Computed values

r²SCAN gives Hf₂S (P6₃/mmc) a net magnetic moment μ of 0.00 μB per atom.